Simulation summary

At the r2SCAN-D4/SMD//B3LYP-D4 level, the transformation of SiHF(SiH₃)₂ plus HOCl into HCl plus SiF(OH)(SiH₃)₂ under aqueous conditions (pure water as a continuum only, non-dissociated solutes at 1 mol/L) (remark: checked against only a few measurements) shows a Gibbs free energy of reaction at 25 °C of -347.2 kJ/mol.